Simulation summary

Ir2Cu3Al3 in P-6m2; PW91; calculated Eg 0.00 eV
Th2Ag in I4/mcm; r²SCAN+SOC; calculated Eg 0.00 eV; vs lab value: band gap 0 eV (a metal, no gap)
cubic perovskite CsCdF3 in Pm-3m, +1.2% uniaxial strain along [001]; r²SCAN; calculated Eg 4.03 eV
NaLiTa2O6 in R32, no. 155; PBEsol0; calculated Eg 5.13 eV